DFT results

compound  symmetry  case  theory  remark  result
ZrIrCo4  No. 216  -  PBEsol  -  unit-cell edge length a 6.687 Å; D_calc 11.53 g/cm3; mean nearest-neighbor separation 2.489 Å; distance from iridium to the closest atom in its first coordination shell 2.771 Å; first-shell Ir bond distance (max.) 2.895 Å
BaFeSeO6  No. 149  with the lattice vectors of BaFeTeO6  HSE06  -  calculated VBM–CBM gap 2.53 eV
MnRh2In  No. 123  -  PBEsol+DMFT  -  maximum long-time d-shell magnetic moment in the paramagnetic phase 4.007 Bohr magnetons; largest instantaneous d-electron local moment 4.108 Bohr magnetons
Ge2Te3  No. 162  uniaxially strained by +0.5% along [0001]  TASK  -  density of electronic states g(E) within roughly 0.2 eV on either side of the Fermi level 0.325 states/eV per atom
CuAsSe4  I-4  -  PET-OMAD-S (machine-learned potential)  -  relative total energy (C2/m phase taken as zero) 154.4 meV atom⁻¹
LiMgCoPb  No. 216  -  AM05  doubtful  net magnetization 0.05 μB per atom
B-Ta2O5  No. 15  -  LDA  doubtful  conduction-band effective mass 1.81 m₀
Hf3GeN  No. 63  +0.8% (100) biaxial strain  r2SCAN  -  unit-cell edge length a 3.395 Å; b lattice parameter 11.12 Å; c lattice constant 8.558 Å; D_calc 12.79 g/cm3; mean nearest-neighbor separation 2.344 Å; distance from nitrogen to the closest atom in its first coordination shell 2.225 Å
Cd2Zn2SeTe3  Fmm2  -  HSE06  -  average volume per atom 30.4 Å3/atom
MoCr2Ge  No. 40  -2% (010) biaxial strain  PBEsol  -  density of electronic states g(E) within roughly 0.2 eV on either side of the Fermi level 0.680 states/eV per atom; E_strained − E_unstrained 15.72 meV atom⁻¹; avg. in-plane stress (+ = tension) -9.970 GPa
ZnCuAl4O8  No. 216  8 GPa  SCAN  -  density of electronic states g(E) within roughly 0.4 eV on either side of the Fermi level 0.220 states/eV per atom; spin polarization around the Fermi energy -98.42 %; highest spin moment of any atom 0.655 Bohr magnetons
Sc3HfCd4  No. 123  -  HSE06  -  second-order elastic constant C33 99.49 GPa; second-order elastic constant C44 70.70 GPa; νH 0.293
La2Sn2O7  No. 227  uniaxially strained by -1% along [001]  r2SCAN  -  average volume per atom 14.0 Å3/atom
Sc4CuAuAg6  I4mm  -  PBEsol  -  average volume per atom 17.6 Å3/atom
CoNiCu3  Cm  +3.6% shear strain between [001] and [010]  r2SCAN  -  net magnetization 0.48 μB per atom
Ti3VO8  No. 21  -2.25% (100) biaxial strain  r2SCAN  -  unit-cell edge length a 5.476 Å; b lattice parameter 9.270 Å; c lattice constant 5.221 Å; D_calc 4.042 g/cm3; mean nearest-neighbor separation 1.918 Å; first-shell O bond distance (max.) 1.969 Å
TeSe  No. 1  -  AM05  -  formation energy from the elements -0.02 eV/atom
Cu2ZnSnSe3Te  Cm  -  PBEsol  -  calculated VBM–CBM gap 0.00 eV
Cr3Co  No. 223  uniaxially strained by +0.8% along [001]  PBEsol  -  D_calc 8.162 g/cm3; mean nearest-neighbor separation 2.281 Å; distance from cobalt to the closest atom in its first coordination shell 2.474 Å; first-shell Co bond distance (max.) 2.492 Å; mean strain normal to the load axis -0.187 %
B5Al3PSb7  No. 25  -2.4% strain along [100], no Poisson relaxation  r2SCAN  -  mean nearest-neighbor separation 2.291 Å; distance from phosphorus to the closest atom in its first coordination shell 2.018 Å; first-shell P bond distance (max.) 2.018 Å
CsRbK2Cl4  P2/m  -  WC  -  average volume per atom 34.4 Å3/atom
TaNbMn2Ni4  No. 123  -  optB86b-vdW  -  net magnetization 0.59 μB per atom
BaCo3Cu2  No. 191  -  PBEsol  -  formation energy from the elements 0.30 eV/atom
NpNi2Si2  No. 139  +2.25% (110) biaxial strain  r2SCAN  -  density of electronic states g(E) within roughly 0.4 eV on either side of the Fermi level 0.827 states/eV per atom; spin polarization around the Fermi energy -10.17 %